reaction Al(Me-amd)(CH3)2* → Al(Me-amd)(CH3)* + CH3* on Ru(0001), Me-amd: N,N'-dimethylacetamidinate / harmonic transition-state theory on optB88-vdW//rev-vdW-DF2 (remark: the same calculation in rev-vdW-DF2 missed its lab check on barriers) / log10(k_rev/s⁻¹) at 300 °C, per site at unit coverages: 7.2 / log10 of the fraction of gas-phase collisions with the surface that lead to reaction at 300 °C: 0.0
Ta(NH)Cl₄(ads) → Ta(NH)Cl₃(ads) + Cl(ads) on ε-TaN(101̄1) (N termination) / harmonic transition-state theory on RPBE//rev-vdW-DF2 (remark: the path may not begin at the reactant's pose) / log10(k_rev/s⁻¹) at 300 °C, per site at unit coverages: -1.1
surface reaction Ti(CH₃)Cl₃(ads) + SiCl₃(ads) → Ti(CH₃)Cl₂(ads) + SiCl₄(ads) on Si-terminated C54 TiSi₂(111) / harmonic transition-state theory on rev-vdW-DF2 (remark: this method missed its lab check on barriers; a pose that displaces a surface atom is lower; only an estimate, as no saddle converged) / log10(k_rev/s⁻¹) at 300 °C, per site at unit coverages: 9.0
reaction Ti(C6H6)2* → Ti(cyclo[CCHCHCHCHCH])(C6H6)* + H* on Al-terminated γ-TiAl(110) / harmonic transition-state theory on RPBE//rev-vdW-DF2 (remark: may include the slab's own magnetism; the barrier may be too low, as DFT didn't follow the whole path) / log10(k_rev/s⁻¹) at 300 °C, per site at unit coverages: 0.0 / log10 of the fraction of gas-phase collisions with the surface that lead to reaction at 300 °C: -12.7
*MoO(NH₃)Cl₂ → *MoOCl₂ + *NH₃ on β-Mo₂N(001) (Mo/N-terminated) / harmonic transition-state theory on r²SCAN+rVV10//rev-vdW-DF2 (remark: the same calculation in rev-vdW-DF2 missed its lab check on barriers; the program warned about an electronic state) / log10(k_rev/s⁻¹) at 300 °C, per site at unit coverages: 7.0
surface reaction SiH₂CH₂CHCH₂_ads → SiHCH₂CHCH₂_ads + H_ads on CoSi₂(110), Co/Si termination / harmonic transition-state theory on rev-vdW-DF2 (remark: this method missed its lab check on barriers; the surface itself rearranges) / log10(k_rev/s⁻¹) at 300 °C, per site at unit coverages: 10.9
decomposition of the BN adsorbate to B and N adatoms on mixed Al/Sc-terminated Al₃Sc(111) / harmonic transition-state theory on r²SCAN+rVV10//rev-vdW-DF2 (remark: the same calculation in rev-vdW-DF2 missed its lab check on barriers; the surface itself rearranges; an adsorbed atom has sunk below the surface) / log10(k_rev/s⁻¹) at 300 °C, per site at unit coverages: 6.2
breakdown of CNH₂ already adsorbed on Al-terminated Al₃Ta(110) into NH₂* and adsorbed C / harmonic transition-state theory on RPBE//rev-vdW-DF2 (remark: a lower minimum than the products' lies just after the saddle) / log10(k_rev/s⁻¹) at 300 °C, per site at unit coverages: 0.4
the reaction Si3H8* → SiH3SiHSiH3* + H* on Ru/Si-terminated CsCl-type RuSi(110) precovered with 1.2 dmbd per nm², 1.7 nm² cell, dmbd: 2,3-dimethylbutadiene / harmonic transition-state theory on optB88-vdW//rev-vdW-DF2 (remark: the same calculation in rev-vdW-DF2 missed its lab check on clean surfaces' barriers; a bond is so stretched that an adsorbate may be little more than its pieces; an adsorbed state may be short-lived; the surface itself rearranges) / log10(k_rev/s⁻¹) at 300 °C, per site at unit coverages: 11.4
reaction MoH2(Cp)* → MoH2* + (Cp)* on Si-terminated tetragonal MoSi2(112) / harmonic transition-state theory on RPBE//rev-vdW-DF2 (remark: the surface itself rearranges; a much lower path may exist; the saddle is mainly another motion than the bond's breaking) / log10(k_rev/s⁻¹) at 300 °C, per site at unit coverages: 6.1
surface reaction Mo(PF₂)₂(PF₃)₃_ads → Mo(PF₂)₂(PF₃)₂_ads + PF₃_ads over Mo(110) / harmonic transition-state theory on r²SCAN+rVV10//rev-vdW-DF2 (remark: the same calculation in rev-vdW-DF2 missed its lab check on barriers; the barrier may be too low, as DFT didn't follow the whole path) / log10(k_rev/s⁻¹) at 300 °C, per site at unit coverages: 4.3
dissociation of adsorbed SiH₂Cl₂ into adsorbed SiHCl₂ and H on Rh(111) / harmonic transition-state theory on r²SCAN+rVV10//rev-vdW-DF2 (remark: the same calculation in rev-vdW-DF2 missed its lab check on barriers; it probably has a faster way to split; no saddle was found on the path; the slab's lower magnetic state isn't used; a reactant or product has no intact minimum) / log10(k_rev/s⁻¹) at 300 °C, per site at unit coverages: -5.9
the reaction HCN* → CH* + N* on Si-terminated PtSi(011) (axes b < a < c) / harmonic transition-state theory on RPBE//rev-vdW-DF2 (remark: the surface itself rearranges; a lower minimum than the products' lies just after the saddle; a much lower path may exist) / log10(k_rev/s⁻¹) at 300 °C, per site at unit coverages: 8.0
surface reaction AlClI₃_ads → AlClI₂_ads + I_ads on IrAl(110), Al/Ir termination / harmonic transition-state theory on r²SCAN+rVV10//rev-vdW-DF2 (remark: the same calculation in rev-vdW-DF2 missed its lab check on barriers; the saddle has no imaginary mode on a rigid slab; further bonds break past the saddle) / log10(k_rev/s⁻¹) at 300 °C, per site at unit coverages: 6.8
CCNC* dissociation into C2* and CN* on the Al/Co-terminated CoAl(110) surface / harmonic transition-state theory on optB88-vdW//rev-vdW-DF2 (remark: the same calculation in rev-vdW-DF2 missed its lab check on barriers; the program warned about an electronic state) / log10(k_rev/s⁻¹) at 300 °C, per site at unit coverages: 0.8
Ti–ligand bond scission in Ti(CH₃C(CH₂)CH₃)I3* giving TiI₃* + CH₃C(CH₂)CH₃* over Al-terminated Al₃Ti(110) / harmonic transition-state theory on r²SCAN+rVV10//rev-vdW-DF2 (remark: the same calculation in rev-vdW-DF2 missed its lab check on barriers; the saddle has no imaginary mode on a rigid slab; may include the slab's own magnetism) / log10(k_rev/s⁻¹) at 300 °C, per site at unit coverages: 7.4